First-principles data

rev-vdW-DF2 gives adsorbed atomic H on Si-terminated Mo3Si(110) a net charge of the adsorbed species by Bader analysis of -0.38 e, a ΔΦ (after minus before adsorption) at one adsorbate per 1.35 nm² of -0.01 eV and an ω_max of the adsorbate (harmonic) of 1217 cm-1.

rev-vdW-DF2 gives CH3C(O)NCH on Cu(111) a net charge of the adsorbed species by Bader analysis of -0.68 e, a ΔΦ (after minus before adsorption) at one adsorbate per 0.9 nm² of -0.99 eV and an ω_max of the adsorbate (harmonic) of 3070 cm-1.

rev-vdW-DF2 gives Mo/N-terminated β-Mo2N(001) with adsorbed CH3N(CH2)NH2 a net charge of the adsorbed species by Bader analysis of -0.38 e, a ΔΦ (after minus before adsorption) at one adsorbate per 1.08 nm² of -0.90 eV and an ω_max of the adsorbate (harmonic) of 3361 cm-1.

rev-vdW-DF2 predicts that SiH3 adsorbed on the Mo(110) surface precovered with 1.7 × 10^14 (CH3)3CN/cm² (1.75 nm² surface supercell) (remark: an adsorbed state may be short-lived) has a net charge of the adsorbed species by Bader analysis of -0.55 e, a Δφ on adsorption of 0.01 eV and an ω_max of the adsorbate (harmonic) of 2094 cm-1.

r2SCAN+rVV10 gives SiH3(NiPr2) on an amorphous SiO2 surface with an Si-CH3 density of 4.1 nm⁻² (0.69 intact molecules per nm²) (remark: one small patch, and a learned potential made the glass) a net charge of the adsorbed species by Bader partitioning of 0.02 e and an E_vac(after adsorption) − E_vac(before adsorption) of -0.11 eV.

r2SCAN+rVV10 gives CF adsorbed on silicon (100)-(2×1) terminated with one Cl per dimer atom (0.85 intact molecules per nm²) (remark: the gap nearly closes, so it's sensitive to the cell and method; at best metastable, as a reacted form is lower in r2SCAN+rVV10) a net charge of the adsorbed species by Bader partitioning of -1.06 e, an E_vac(after adsorption) − E_vac(before adsorption) of 0.09 eV and an absolute Hirshfeld spin moment of the adsorbate of 0.66 μB.

r2SCAN+rVV10 predicts that SF6 adsorbed on hydroxylated α-Al2O3(0001) with 15.3 × 10¹⁴ bridging OH per cm² (0.73 intact molecules per nm²) has a net charge of the adsorbed species by Bader partitioning of -0.02 e and an E_vac(after adsorption) − E_vac(before adsorption) of 0.01 eV.

rev-vdW-DF2 predicts that an atom of nitrogen bound to the silicon-terminated (111) face of CoSi2 already covered with 5.4 SiCl units per square nanometer (1.12 nm² surface supercell) has a net charge of the adsorbed species by Bader analysis of -1.85 e, a Δφ on adsorption of 0.07 eV and an ω_max of the adsorbate (harmonic) of 646 cm-1.